First-principles data

the gas-phase reaction Pt(mmp)2 → Pt(mmp) + mmp (mmp: 1-methoxy-2-methyl-2-propoxo) was studied in a collision-limit estimate on ωB97M-V//PBE0-D3(BJ) (remark: not checked against measurements), where its log10 of an upper bound on the high-pressure rate constant in s⁻¹ (200 °C) equals -22.5, its log10 of an upper bound on the high-pressure rate constant in s⁻¹ (300 °C) equals -14.6 and its log10 of an upper bound on the high-pressure rate constant in s⁻¹ (400 °C) equals -9.1.
A C atom (bonded to O and W; one of 4 alike) of intact adsorbed W(CO)6 on bare (111)-oriented iridium surface (coverage 0.98 per nm²) was studied in r2SCAN+rVV10 (remark: at best metastable, as a reacted form is lower), where its bond length C-O equals 1.14 Å, its bond length C-W equals 2.07 Å and its height above the adsorbate-free surface's top heavy atom equals 3.0 Å.
the reaction cyclo[C(CH2CH3)(SiH)CHCHCHCH]* → cyclo[C(CH2CH3)(Si)CHCHCHCH]* + H* on Ni-terminated δ-Ni2Si(100) (axes b < a < c) was studied in r2SCAN+rVV10//rev-vdW-DF2 (remark: the same calculation in rev-vdW-DF2 missed its lab check), where its activation barrier from the adsorbed reactant equals 0.05 eV.
Within DFT (PBEsol), charge-compensated Y/Sc co-doped polar orthorhombic Hf₀.₅Zr₀.₅O₂ (Pca2_1) with Y on 6.25% and Sc on 6.25% of cation sites and vacancies on 3.12% of O sites (stress-free, one quasi-random Hf14Zr14Y2Sc2O62 cell, single domain, axis 1 the long one and 3 along the polarization as counted from fluorite) (remark: not checked against measurements; the polar phase is strongly distorted) is found to have an elastic constant C44 of 55 GPa, an elastic constant C55 of 41 GPa and an elastic constant C66 of 75 GPa.
Within RPBE//rev-vdW-DF2, the reaction Cu(acac)2* → Cu(acac)* + acac* on Al-terminated θ-CuAl2(001) precovered with 10.9 O per nm² (1.83 nm² cell, acac: acetylacetonate) (remark: this method puts whole depositions too far uphill; the surface itself rearranges; the layer rearranges into a lower form than its reference; an adsorbed state may be short-lived; it may split as it lands; a bond is so stretched that an adsorbate may be little more than its pieces; the layer rearranges into a higher form than its reference, and a lower one may exist; the layer has a lower arrangement that the search missed) is found to have a reaction energy (each species adsorbed separately) of -0.77 eV.
Within HSE06 ΔSCF on r2SCAN+rVV10 geometries, a Si atom (in C6H16NSi; bonded to 2 H and N, and to O of the surface) of reacted SiH3(NiPr2) (split into C6H16NSi (on O) and H (on Si)) on a-SiO₂ functionalized with OH at 4.1 groups/nm² (coverage 0.69 per nm²) (remark: its lab check passed, but had no case like this; one small patch, and a learned potential made the glass; the surface is metastable, as it has a lower form; other products may be lower) is found to have a core-level Si 2p3/2 binding energy (from the vacuum level of the adsorbate-free surface, calibrated to one measured line) of 107.57 eV and a core-level Si 2p3/2 binding-energy shift (relative to the substrate's own line) of -1.35 eV.
Within rev-vdW-DF2, the cleavage of cyclo[CH(SiH)CHCHCHCH]* to give C5H5* and SiH* over Si-terminated IrSi(011) (unit cell with b < a < c) (remark: not checked against measurements) is found to have a reaction energy (each species adsorbed separately) of 0.38 eV.
Within PBEsol at r2SCAN's lattice, a silicon dopant on a hafnium site in baddeleyite-type hafnia (charge -1, C1 symmetry, local vibrational mode: the 2nd highest of 2, mainly a stretch of O-Si) (remark: its lab check passed, but had no case like this; may lie within the host's longitudinal optical band) is found to have a harmonic wavenumber of 794 cm-1.
Within DFT (r2SCAN), an In atom (bonded to 6 O; 3.72 Å from the defect) at an O vacancy (charge +2; the missing O was bonded to 2 Ga and 1 Zn; nearest metals Zn at 1.6 Å, Ga at 2.4 Å, Ga at 2.7 Å, Zn at 3.5 Å and Ga at 3.5 Å) in amorphous multicomponent oxide with In, Ga and Zn cations in a mole ratio of 2:3:1 (remark: such values missed their lab check, which had only other elements; a learned potential made the glass) is found to have a quadrupole coupling C_Q of ¹¹⁵In of 175 MHz and a field-gradient asymmetry η of 0.16.
An interstitial tungsten atom in alpha-tellurium dioxide in P4₁2₁2 was studied in DD-RSH-CAM (remark: this charge state isn't settled), where its distance from the W atom to its nearest neighbour, O (charge +5) equals 1.75 Å, its distance from the W atom to its nearest neighbour, O (charge +4) equals 1.73 Å, its distance from the W atom to its nearest neighbour, O (charge +3) equals 1.80 Å and its distance from the W atom to its nearest neighbour, O (charge 0) equals 1.78 Å.
An O atom (bonded to 1 Nb at 1.80 Å and 1 Ti at 1.97 Å with an angle of 122°; bonded to the added Nb; 1.9 Å into the monoclinic HfO2(010) from the electrode's outer plane) at Nb on Hf's site (2.9 Å into the monoclinic HfO2(010) from the electrode's outer plane) in a stack of O-enriched TiN(001)/monoclinic HfO₂(010)/TiN(001) heterostructure (O excess of 3.7 nm⁻²) was studied in LAK ΔSCF on r2SCAN geometries (remark: atoms' shifts narrowly missed their lab check; one small model of the interface), where its core-level O 1s binding-energy shift (relative to the same atom without the defect) equals 0.49 eV.
the gas-phase ion-pair dissociation e⁻ + RuFCl → RuF⁺ + Cl⁻ + e⁻ was studied in ωB97M-V//ωB97X-D3(BJ) (remark: not checked against measurements), where its thermochemical threshold energy at 0 K equals 8.84 eV.